First-principles data

| Crystal | Space group | System | Theory | Remark | Change in copper 2p binding energy from its perfect-crystal value [eV] |
|---|---|---|---|---|---|
| cubic Cu2O (red copper oxide) | Pn-3m, #224 | V_O–V_O center, charge 0, atom: Cu with 1 O at 1.96 Å and 3 Cu at 2.45 to 2.46 Å, 1.5 Å from the defect | HSE06 ΔSCF on r2SCAN geometries | such values missed their lab check, which had only other elements; less sure, as charge may have moved towards the hole | -0.06 |